First-principles data

orthorhombic Na6Np2O7N (space group Cmmm), dopants close together | r2SCAN (remark: doubtful: it includes the strain energy of another functional's geometry) | energy of the pair relative to the two isolated defects 0.215 eV